a shorted capacitor of monoclinic (P21/c) Hf0.5Zr0.5O2 (001) between Ti-ended TiN(111) electrodes, 8 cation planes thick, ordered alloy, clamped to the polar phase's lattice, twofold axis a along the polar phase's long axis, rock-salt TiN strained to fit the film, abrupt single-domain model
functional: TASK on r2SCAN+rVV10 geometries
remark: the same calculation in HSE06 missed its lab check
electron barrier (mean of both interfaces): 0.74 eV
hole barrier (mean of both interfaces): 4.42 eV

gas-phase dissociative ionization e⁻ + AlMe2Et → AlMeEt + CH3⁺ + 2 e⁻
functional: r2SCAN-D4//ωB97X-D3(BJ)
remark: not checked against measurements
thermochemical threshold energy at 0 K: 13.39 eV

hexagonal BN, hydrogen at an interstitial site adjacent to a nitrogen-site vacancy (Hᵢ–V_{N}), at the measured lattice, charge +1, spin 1/2, about Cs symmetry, nucleus: B with 2 N at 1.39 to 1.40 Å, with the most spin, mean of 2 alike
functional: r2SCAN on HSE06 geometries
remark: this charge is never the stable one; in a test radical the isotropic part was over 25% off the all-electron value
isotropic ¹¹B hyperfine coupling a: 170 MHz
axial ¹¹B hyperfine coupling b (A∥ = a + 2b): 18.3 MHz

H₃PO₄ attack on a Si(NH₂)₃-N(CH₃)SiH₃ cluster representing SiCN with Si–N bond rupture in aqueous medium, associative attack at 1 molar etchant, with 3 more water molecules included explicitly
functional: ωB97M-V/SMD//B3LYP-D4
remark: this method missed its lab check
Gibbs energy of the third intermediate relative to the separated reactants (adduct, 25 °C): -54.9 kJ/mol
Gibbs energy of the fourth transition state relative to the separated reactants (Si-N breaks, 25 °C): -33.8 kJ/mol
Gibbs energy of the product complex relative to the separated reactants (25 °C): -54.7 kJ/mol